Calculated properties

Crystal & System & Functional & Remark & Result \\
\hline
gas-phase reaction SbI → Sb + I & - & a collision-limit estimate on r²SCAN-D4//PBE0-D3(BJ) & not checked against measurements & log10 of an upper bound on the high-pressure rate constant in s⁻¹ (200 °C) -8.8; log10 of an upper bound on the high-pressure rate constant in s⁻¹ (300 °C) -4.8; log10 of an upper bound on the high-pressure rate constant in s⁻¹ (400 °C) -2.0 \\
gas-phase reaction Si(OMe)3(dmae) → Si(OMe)3 + dmae & dmae: 2-dimethylaminoethoxo & a collision-limit estimate on ωB97M-V//PBE0-D3(BJ) & not checked against measurements & log10 of an upper bound on the high-pressure rate constant in s⁻¹ (200 °C) -37.1; log10 of an upper bound on the high-pressure rate constant in s⁻¹ (300 °C) -26.9; log10 of an upper bound on the high-pressure rate constant in s⁻¹ (400 °C) -19.8 \\
gas-phase reaction B(SMe)3 → B(SMe)2 + SMe & - & a collision-limit estimate on r²SCAN-D4//PBE0-D3(BJ) & not checked against measurements & log10 of an upper bound on the high-pressure rate constant in s⁻¹ (200 °C) -22.7; log10 of an upper bound on the high-pressure rate constant in s⁻¹ (300 °C) -15.3; log10 of an upper bound on the high-pressure rate constant in s⁻¹ (400 °C) -10.1 \\
gas-phase reaction NiMe2(cod) → NiMe2 + cod & cod: 1,5-cyclooctadiene & a collision-limit estimate on CCSD(T)//PBE0-D3(BJ) & not checked against measurements; a ground state's spin is unsure; a large T1 diagnostic & log10 of an upper bound on the high-pressure rate constant in s⁻¹ (200 °C) -4.2; log10 of an upper bound on the high-pressure rate constant in s⁻¹ (300 °C) 0.2; log10 of an upper bound on the high-pressure rate constant in s⁻¹ (400 °C) 3.2 \\
the gas-phase reaction WF5(NCO) → WF5 + NCO & - & a collision-limit estimate on ωB97M(2)//PBE0-D3(BJ) & not checked against measurements & log10 of an upper bound on the high-pressure rate constant in s⁻¹ (200 °C) -20.3; log10 of an upper bound on the high-pressure rate constant in s⁻¹ (300 °C) -13.3; log10 of an upper bound on the high-pressure rate constant in s⁻¹ (400 °C) -8.4 \\
the gas-phase reaction SiH3(hmds) → SiH3 + hmds & hmds: bis(trimethylsilyl)amido & a collision-limit estimate on ωB97M-V//PBE0-D3(BJ) & not checked against measurements & log10 of an upper bound on the high-pressure rate constant in s⁻¹ (200 °C) -30.4; log10 of an upper bound on the high-pressure rate constant in s⁻¹ (300 °C) -21.7; log10 of an upper bound on the high-pressure rate constant in s⁻¹ (400 °C) -15.6 \\
gas-phase reaction RhCp(CO)(thf) → RhCp(CO) + THF & thf: tetrahydrofuran & a collision-limit estimate on ωB97M-V//PBE0-D3(BJ) & not checked against measurements; a ground state's spin is unsure & log10 of an upper bound on the high-pressure rate constant in s⁻¹ (200 °C) 8.4; log10 of an upper bound on the high-pressure rate constant in s⁻¹ (300 °C) 10.3; log10 of an upper bound on the high-pressure rate constant in s⁻¹ (400 °C) 11.5 \\
gas-phase reaction WEtCl5 → WCl5 + Et & - & a collision-limit estimate on ωB97M-V//PBE0-D3(BJ) & not checked against measurements; spin-orbit coupling is treated only roughly & log10 of an upper bound on the high-pressure rate constant in s⁻¹ (200 °C) 11.0; log10 of an upper bound on the high-pressure rate constant in s⁻¹ (300 °C) 12.4 \\
gas-phase reaction MoCl5(NEt2) → MoCl5 + NEt2 & - & a collision-limit estimate on PBE0-D3(BJ) & not checked against measurements & log10 of an upper bound on the high-pressure rate constant in s⁻¹ (200 °C) 6.2; log10 of an upper bound on the high-pressure rate constant in s⁻¹ (300 °C) 8.6; log10 of an upper bound on the high-pressure rate constant in s⁻¹ (400 °C) 10.2 \\
gas-phase reaction ZnHMe → ZnMe + H & - & a collision-limit estimate on PBE0-D3(BJ) & not checked against measurements & log10 of an upper bound on the high-pressure rate constant in s⁻¹ (200 °C) -18.3; log10 of an upper bound on the high-pressure rate constant in s⁻¹ (300 °C) -12.2; log10 of an upper bound on the high-pressure rate constant in s⁻¹ (400 °C) -7.9 \\
gas-phase reaction InH(NMe2)2 → InH(NMe2) + NMe2 & - & a collision-limit estimate on CCSD(T)//PBE0-D3(BJ) & not checked against measurements & log10 of an upper bound on the high-pressure rate constant in s⁻¹ (200 °C) -8.0; log10 of an upper bound on the high-pressure rate constant in s⁻¹ (300 °C) -3.2; log10 of an upper bound on the high-pressure rate constant in s⁻¹ (400 °C) 0.2 \\
gas-phase reaction BiPhCl2 → BiCl2 + Ph & - & a collision-limit estimate on ωB97M-V//PBE0-D3(BJ) & not checked against measurements & log10 of an upper bound on the high-pressure rate constant in s⁻¹ (200 °C) -7.8; log10 of an upper bound on the high-pressure rate constant in s⁻¹ (300 °C) -3.1; log10 of an upper bound on the high-pressure rate constant in s⁻¹ (400 °C) 0.2 \\
gas-phase reaction BHCl2 → BCl2 + H & - & a collision-limit estimate on ωB97M-V//PBE0-D3(BJ) & not checked against measurements & log10 of an upper bound on the high-pressure rate constant in s⁻¹ (200 °C) -32.2; log10 of an upper bound on the high-pressure rate constant in s⁻¹ (300 °C) -23.7; log10 of an upper bound on the high-pressure rate constant in s⁻¹ (400 °C) -17.6 \\
gas-phase reaction Ge(SiH3)Cl3 → Ge(SiH3)Cl2 + Cl & - & a collision-limit estimate on r²SCAN-D4//PBE0-D3(BJ) & not checked against measurements & log10 of an upper bound on the high-pressure rate constant in s⁻¹ (200 °C) -23.1; log10 of an upper bound on the high-pressure rate constant in s⁻¹ (300 °C) -16.0; log10 of an upper bound on the high-pressure rate constant in s⁻¹ (400 °C) -11.0 \\
gas-phase reaction Ge(GeH3)Cl3 → GeCl3 + GeH3 & - & a collision-limit estimate on CCSD(T)//PBE0-D3(BJ) & not checked against measurements & log10 of an upper bound on the high-pressure rate constant in s⁻¹ (200 °C) -13.3; log10 of an upper bound on the high-pressure rate constant in s⁻¹ (300 °C) -7.8; log10 of an upper bound on the high-pressure rate constant in s⁻¹ (400 °C) -3.9 \\
the gas-phase reaction ZrF2Cl2 → ZrFCl2 + F & - & a collision-limit estimate on CCSD(T)//PBE0-D3(BJ) & not checked against measurements & log10 of an upper bound on the high-pressure rate constant in s⁻¹ (200 °C) -52.7; log10 of an upper bound on the high-pressure rate constant in s⁻¹ (300 °C) -40.5; log10 of an upper bound on the high-pressure rate constant in s⁻¹ (400 °C) -32.0 \\